First-principles data

formula, space group, functional, result
Cm2O2S, "P-3m1, #164", r2SCAN shifted to the HSE06 gap, refractive index perpendicular to the c axis at 589 nm 2.38; real part of the refractive index for E ∥ c at 589 nm 2.39
Rh3Pu, "Pm-3m, #221", r²SCAN, DOS at the Fermi level (SOC included) 0.88 per eV per atom
ZnCuP, "P3m1, #156", r²SCAN, Fermi-level density of states 0.17 per eV per atom
Fe5TaTi4, "P4/mmm, #123", r²SCAN, principal EFG component Vzz at the Ta site 2.97 ×10²¹ V/m²; electric field gradient asymmetry η at the tantalum nucleus 0.45; absolute value of the nuclear quadrupole coupling constant of tantalum 228 MHz; highest Ta NQR frequency 47.8 MHz
PdCo3, "P6_3/mmc, #194", r2SCAN + SOC, magnetocrystalline anisotropy coefficient -2.16 MJ/m³; magnetocrystalline anisotropy energy -0.21 meV per magnetic atom; magnetic polarization J (spin only) 1.45 T
Ta4AlC2As, P-6m2, r²SCAN, average volume per atom 14.3 Å³ per atom
Zn5PdTi4, "P4/mmm, #123", r²SCAN, occupation n_3d per Ti atom 3.2; mean energy of the filled titanium 3d states measured from the Fermi level -1.54 eV; occupation n_4d per Pd atom 9.6; mean energy of the filled palladium 4d states measured from the Fermi level -3.26 eV; occupation n_3d per Zn atom 9.9; mean energy of the filled zinc 3d states measured from the Fermi level -7.43 eV
LiEuAsS3, P21/c, r²SCAN, stiffness matrix element C11 70.5 GPa; stiffness matrix element C12 23.9 GPa; stiffness matrix element C13 20.4 GPa; stiffness matrix element C22 70.2 GPa; stiffness matrix element C23 28.2 GPa; stiffness matrix element C33 61.0 GPa
ReY3B7, "Cmcm, #63", r²SCAN, ε2^inter(0.5 eV) 25; ε2^inter(0.75 eV) 17; ε2^inter(1 eV) 20; ε2^inter(1.25 eV) 20; ε2^inter(1.5 eV) 15; ε2^inter(2 eV) 13
In6SnBi, P4/mmm, r²SCAN, average Bader volume of In 26.4 Å3; average Bader volume of Sn 29.7 Å3; average Bader volume of Bi 32.1 Å3
SnAl2Pt7, "I4/mmm, #139", r²SCAN, Fermi-level density of states 0.35 per eV per atom
La3Pt4As4, Immm, r²SCAN, average Bader volume of La 21.3 Å3; average Bader volume of Pt 22.8 Å3; average Bader volume of As 20.1 Å3